Computed values

Crystal, Space group, Theory, Remark, Result
tetragonal ZrPt4Hg4, No. 139, MACE-MPA-0 (machine-learned potential), -, G_VRH 19.52 GPa; Young's modulus (Voigt–Reuss–Hill average) 55.97 GPa; elastic stiffness constant C11 186.9 GPa; elastic stiffness constant C12 131.1 GPa; elastic stiffness constant C13 118.0 GPa; elastic stiffness constant C33 160.8 GPa
HfTiS4, P21, SevenNet-l3i5 (machine-learned potential), -, G_VRH 37.73 GPa; Young's modulus (Voigt–Reuss–Hill average) 94.91 GPa; Voigt-Reuss-Hill Poisson ratio ν_VRH 0.258; polycrystalline longitudinal sound velocity 4.684 km s⁻¹; aggregate shear-wave velocity VS 2.676 km s⁻¹; Debye temperature ΘD from the average sound velocity 334.0 K
monoclinic Cd2Hg3S2Se3, No. 8, Stillinger-Weber (force field), -, "G_VRH 25.88 GPa; Young's modulus (Voigt–Reuss–Hill average) 67.48 GPa; highest phonon frequency at q = 0 for the cell used in the calculation 351.9 1/cm; E_mix (ref. Cd5S2Se3 and Hg5S2Se3, both Cm) -0.117 meV/atom; Voigt-Reuss-Hill Poisson ratio ν_VRH 0.304; polycrystalline longitudinal sound velocity 3.621 km s⁻¹"
LuBiO4, P21/c, SevenNet-0 (machine-learned potential), -, G_VRH 41.34 GPa; Young's modulus (Voigt–Reuss–Hill average) 107.9 GPa; Voigt-Reuss-Hill Poisson ratio ν_VRH 0.305; polycrystalline longitudinal sound velocity 4.059 km s⁻¹; aggregate shear-wave velocity VS 2.151 km s⁻¹; Debye temperature ΘD from the average sound velocity 297.9 K
monoclinic Au8Ga2Sb, No. 12, PET-OMAD-S (machine-learned potential), -, G_VRH 12.74 GPa; Young's modulus (Voigt–Reuss–Hill average) 36.88 GPa; Voigt-Reuss-Hill Poisson ratio ν_VRH 0.448; polycrystalline longitudinal sound velocity 2.919 km s⁻¹; aggregate shear-wave velocity VS 0.900 km s⁻¹; Debye temperature ΘD from the average sound velocity 117.3 K
Sc6InN7, I4/mmm, SevenNet-l3i5 (machine-learned potential), -, G_VRH 123.4 GPa; Young's modulus (Voigt–Reuss–Hill average) 305.1 GPa; elastic stiffness constant C11 368.9 GPa; elastic stiffness constant C12 99.37 GPa; elastic stiffness constant C13 116.3 GPa; elastic stiffness constant C33 335.5 GPa
monoclinic In4Ta3NbO16, No. 5, MACE-MPA-0 (machine-learned potential), -, "G_VRH 63.07 GPa; Young's modulus (Voigt–Reuss–Hill average) 166.6 GPa; highest phonon frequency at q = 0 for the cell used in the calculation 797.4 1/cm; E_mix (ref. InTaO4 and InNbO4, both C2) -0.338 meV/atom; Voigt-Reuss-Hill Poisson ratio ν_VRH 0.321; polycrystalline longitudinal sound velocity 5.663 km s⁻¹"
monoclinic Mg2Zn4S5Te, No. 8, MACE-MPA-0 (machine-learned potential), -, G_VRH 21.77 GPa; Young's modulus (Voigt–Reuss–Hill average) 57.59 GPa; highest phonon frequency at q = 0 for the cell used in the calculation 344.7 1/cm; Voigt-Reuss-Hill Poisson ratio ν_VRH 0.323; polycrystalline longitudinal sound velocity 4.772 km s⁻¹; aggregate shear-wave velocity VS 2.442 km s⁻¹
In7GaAl2P8Sb2, Pm, MACE-MPA-0+D3(BJ) (machine-learned potential), -, "G_VRH 24.61 GPa; Young's modulus (Voigt–Reuss–Hill average) 65.94 GPa; highest phonon frequency at q = 0 for the cell used in the calculation 421.5 1/cm; E_mix (ref. In4AlP4Sb and Ga4AlP4Sb, both R3m) 10.41 meV/atom; Voigt-Reuss-Hill Poisson ratio ν_VRH 0.340; theoretical Vickers hardness (Hv, empirical model) 3.716 GPa"
Mo2GaC, R3m, SevenNet-l3i5 (machine-learned potential), -, G_VRH 50.10 GPa; Young's modulus (Voigt–Reuss–Hill average) 136.9 GPa; elastic stiffness constant C11 221.7 GPa; elastic stiffness constant C12 119.7 GPa; elastic stiffness constant C13 152.0 GPa; elastic stiffness constant C33 263.6 GPa
tetragonal SrCaS4, No. 125, SevenNet-l3i5 (machine-learned potential), -, G_VRH 24.45 GPa; Young's modulus (Voigt–Reuss–Hill average) 62.16 GPa; elastic stiffness constant C11 75.14 GPa; elastic stiffness constant C12 48.83 GPa; elastic stiffness constant C13 19.94 GPa; elastic stiffness constant C33 82.01 GPa
tetragonal Pt2Ag3, No. 84, EAM (force field), -, G_VRH 41.99 GPa; Young's modulus (Voigt–Reuss–Hill average) 114.0 GPa; elastic stiffness constant C11 159.4 GPa; elastic stiffness constant C12 97.78 GPa; elastic stiffness constant C13 130.2 GPa; elastic stiffness constant C33 209.4 GPa
HfAuN, Pmmn, PET-OMat-S (machine-learned potential), doubtful, G_VRH 35.14 GPa; Young's modulus (Voigt–Reuss–Hill average) 96.45 GPa; Voigt-Reuss-Hill Poisson ratio ν_VRH 0.372; polycrystalline longitudinal sound velocity 3.631 km s⁻¹; aggregate shear-wave velocity VS 1.637 km s⁻¹; Debye temperature ΘD from the average sound velocity 216.2 K
cubic Fe2CoGe, No. 216, PET-OMat-S (machine-learned potential), -, G_VRH 84.34 GPa; Young's modulus (Voigt–Reuss–Hill average) 221.8 GPa; elastic stiffness constant C11 264.2 GPa; elastic stiffness constant C12 167.0 GPa; elastic stiffness constant C44 121.9 GPa; Voigt-Reuss-Hill Poisson ratio ν_VRH 0.315
Sn2SeTe, Pmc21, PET-MAD-S 1.6 (machine-learned potential), -, G_VRH 11.13 GPa; Young's modulus (Voigt–Reuss–Hill average) 28.36 GPa; Voigt-Reuss-Hill Poisson ratio ν_VRH 0.274; polycrystalline longitudinal sound velocity 2.455 km s⁻¹; aggregate shear-wave velocity VS 1.370 km s⁻¹; Debye temperature ΘD from the average sound velocity 144.4 K
orthorhombic Fe5Ag2Pt2Ni, No. 25, EAM (force field), -, G_VRH 45.36 GPa; Young's modulus (Voigt–Reuss–Hill average) 123.4 GPa; highest phonon frequency at q = 0 for the cell used in the calculation 245.3 1/cm; Voigt-Reuss-Hill Poisson ratio ν_VRH 0.360; polycrystalline longitudinal sound velocity 4.180 km s⁻¹; aggregate shear-wave velocity VS 1.953 km s⁻¹
RbK2TeH, P4/mmm, GGA-PBEsol, -, G_VRH 11.80 GPa; Young's modulus (Voigt–Reuss–Hill average) 28.43 GPa; elastic stiffness constant C11 34.09 GPa; elastic stiffness constant C12 9.65 GPa
cubic antiperovskite Sr3SnO, -, DFT-LDA, -, G_VRH 43.62 GPa; Young's modulus (Voigt–Reuss–Hill average) 104.0 GPa; elastic stiffness constant C11 112.3 GPa; elastic stiffness constant C12 28.35 GPa; elastic stiffness constant C44 44.75 GPa; Voigt-Reuss-Hill Poisson ratio ν_VRH 0.192
Cu4Cd2Si2Te3S5, Pm, SevenNet-l3i5+D3(BJ) (machine-learned potential), -, "G_VRH 16.83 GPa; Young's modulus (Voigt–Reuss–Hill average) 46.44 GPa; highest phonon frequency at q = 0 for the cell used in the calculation 482.2 1/cm; E_mix (ref. Cu2CdSiS4 and Cu2CdSiTe4, both Pmn21) 49.62 meV/atom; Voigt-Reuss-Hill Poisson ratio ν_VRH 0.380; polycrystalline longitudinal sound velocity 4.101 km s⁻¹"
ZrW2, P63/mmc, PET-OMat-S (machine-learned potential), -, G_VRH 73.14 GPa; Young's modulus (Voigt–Reuss–Hill average) 195.4 GPa; elastic stiffness constant C11 315.3 GPa; elastic stiffness constant C12 154.7 GPa; elastic stiffness constant C13 134.9 GPa; elastic stiffness constant C33 304.4 GPa
CoNiCu4, Cm, MACE-MPA-0 (machine-learned potential), -, G_VRH 56.77 GPa; Young's modulus (Voigt–Reuss–Hill average) 150.7 GPa; Voigt-Reuss-Hill Poisson ratio ν_VRH 0.328; polycrystalline longitudinal sound velocity 4.999 km s⁻¹; aggregate shear-wave velocity VS 2.531 km s⁻¹; Debye temperature ΘD from the average sound velocity 373.0 K
monoclinic Fe5Co, No. 10, EAM (force field), -, G_VRH 76.85 GPa; Young's modulus (Voigt–Reuss–Hill average) 201.4 GPa; Voigt-Reuss-Hill Poisson ratio ν_VRH 0.310; polycrystalline longitudinal sound velocity 5.885 km s⁻¹; aggregate shear-wave velocity VS 3.087 km s⁻¹; Debye temperature ΘD from the average sound velocity 454.0 K
monoclinic In5GaP4As2, No. 8, MACE-MPA-0 (machine-learned potential), -, "G_VRH 27.18 GPa; Young's modulus (Voigt–Reuss–Hill average) 71.51 GPa; Voigt-Reuss-Hill Poisson ratio ν_VRH 0.316; theoretical Vickers hardness (Hv, empirical model) 4.104 GPa; polycrystalline longitudinal sound velocity 4.598 km s⁻¹; aggregate shear-wave velocity VS 2.387 km s⁻¹"
monoclinic Ag4SbSe4, No. 12, GGA-PBEsol, -, G_VRH 13.09 GPa; Young's modulus (Voigt–Reuss–Hill average) 35.37 GPa; Voigt-Reuss-Hill Poisson ratio ν_VRH 0.351; polycrystalline longitudinal sound velocity 2.865 km s⁻¹; aggregate shear-wave velocity VS 1.372 km s⁻¹; Debye temperature ΘD from the average sound velocity 161.4 K